When Li_{Au} in AgAu2In2Sn (P-4m2, tetragonal) (sublattice concentration 1/8) is calculated with HSE06, the substitution energy E_sub is 0.35 eV.
We ran HSE06 on Ru_{Rh} in F6InRh (R-3, rhombohedral) (sublattice concentration 1/4) (remark: doubtful: it includes the strain energy of another functional's geometry) and found that its substitution energy E_sub is -0.16 eV.
When Mn_{Ti} (5-fold site) in GeTi2 (P4/nmm, tetragonal) (sublattice concentration 1/16) is calculated with MACE-MPA-0 (machine-learned potential), the substitution energy E_sub is 1.56 eV.
We ran r²SCAN on N substituting for O (site 4 of 4) in SrPbHf2O6 (Amm2) (1 in 18) and found that its substitution energy E_sub is 5.25 eV.
When Au substituting for Pt in Ca2RhPt3 (R-3m) (1 in 12) is calculated with SOGGA, the substitution energy E_sub is 0.58 eV.
When Pb_{Al} (next to 10 Al, 1 Mo and 1 Ta) in Al7Co3MoTa (P1, triclinic) (sublattice concentration 1/21) is calculated with MS-PBEl (remark: doubtful: it includes the strain energy of another functional's geometry), the substitution energy E_sub is 1.72 eV.
When Ga substituting for Si in Ti3FeAl3Si2 (P31m) (1 in 6) is calculated with LAK (remark: doubtful: it includes the strain energy of another functional's geometry), the substitution energy E_sub is 0.15 eV.
We ran r2SCAN+rVV10 on As substituting for Mn in AlB2-type MnB2 (P6/mmm) (1 in 8) (remark: not the ground state) and found that its substitution energy E_sub is 4.83 eV.